Calculated properties

HSE06+D3 run on C2N4S2 [C2/m] finished: formation energy from the elements = 0.39 eV atom⁻¹
r2SCAN+rVV10 run on orthorhombic NbOBrF [Imm2] finished: density ρ = 4.72 g/cc, energy relative to the most stable decomposition products = 46 meV atom⁻¹, cohesive energy of the solid = 5.42 eV atom⁻¹
r²SCAN run on CaZnGeO4 [I-4] finished: density ρ = 4.37 g/cc, energy relative to the most stable decomposition products = 86 meV atom⁻¹, cohesive energy of the solid = 4.88 eV atom⁻¹
GW (G0W0 from r2SCAN) run on cubic Na3PSe4 [I-43m] finished: computed electronic band gap = 2.83 eV
HSE06+D3 run on orthorhombic In3AsSe2S [Amm2] finished: computed lowest direct bandgap = 1.60 eV, density ρ = 5.16 g/cc, energy relative to the most stable decomposition products = 37 meV atom⁻¹
r²SCAN run on Pd4CuInSi [P4/mmm] finished: density ρ = 9.83 g/cc, energy relative to the most stable decomposition products = 11 meV atom⁻¹, cohesive energy of the solid = 4.44 eV atom⁻¹, total density of states (TDOS) at EF = 0.20 per eV per atom
a learned potential, on a structure that the potential relaxed and DFT didn't run on triclinic Zn2TeO3F2 [P-1] finished: equilibrium volume V0 from ML force field relaxation only (no DFT relaxation) = 13.79 Å³/atom, ΔEf with both energy and relaxation from an ML potential instead of DFT = -1.857 eV atom⁻¹, MLP-predicted formation energy with respect to competing phases for a structure relaxed by the MLP only, without DFT = 61 meV atom⁻¹
r2SCAN+rVV10 run on monoclinic Y4Nb3O12(AsO4) [P2] finished: density ρ = 5.52 g/cc, energy relative to the most stable decomposition products = 1 meV atom⁻¹, cohesive energy of the solid = 6.90 eV atom⁻¹
r²SCAN run on trigonal Ga3HfN4 [P3m1] finished: total solar absorptance of a smooth, flat surface = 67 %, −ε1/ε2 at 633 nm = 0.00, reflectance R at λ = 633 nm = 35 %, daylight transmittance at a film thickness of 10 nm = 76 %, ΔR between polarizations at 633 nm = 13 points, intermediate-to-maximum principal plasma frequency ratio = 1
r2SCAN+D4 run on LuSeF [Cmcm] finished: formation energy from the elements = -3.12 eV atom⁻¹
r²SCAN run on monoclinic Cd(OH)Br [C2/m] finished: r2SCAN electronic dielectric constant = 3.61
r2SCAN+rVV10 run on rhombohedral KNb(BO3)2 [R-3] finished: computed electronic band gap = 3.21 eV